Relaxed structures from a DFT study of a free-standing 0.47 nm diameter [2-1-10] nanowire of Ti (P63/mmc); 3 atoms per repeat

They can include metastable forms, forms that only their symmetry keeps from distorting, and reference structures, such as a clean host or a free molecule. Many lattices were held, and may come from another functional.

A wire (3 Ti atoms), relaxed in PBEsol:
3
Lattice="2.9357 0 0 0 14.2 0 0 -7.1 12.2976" pbc="T F F"
Ti 1.019 3.698 4.891
Ti 1.994 2.387 6.65
Ti 0.038 4.565 6.905

A wire (3 Ti atoms), relaxed in PBEsol:
3
Lattice="2.9357 0 0 0 14.2 0 0 -7.1 12.2976" pbc="T F F"
Ti 1.468 3.797 4.796
Ti 1.468 2.353 6.824
Ti 0 4.499 6.827

A wire (3 Ti atoms, spin-polarized), relaxed in r2SCAN:
3
Lattice="2.9357 0 0 0 14.2 0 0 -7.1 12.2976" pbc="T F F"
Ti 1.021 3.702 4.853
Ti 1.99 2.352 6.667
Ti 0.039 4.596 6.927
